Simulation summary

At the PBEsol + Kubo-Greenwood level, randomly distributed substitutional Si on Al sites in ScAl₃ [Pm3̄m] (2.9 per 100 lattice sites, or 4% of the Al sites, atoms at rest, averaged over directions) (remark: over 15% unsure, as the sampled cells differ; the extrapolation to zero broadening is over 20% unsure) shows a residual resistivity ρ0 of 5.1 uOhm cm and a residual electrical resistivity normalized by defect concentration of 1.8 μΩ cm per % of sites.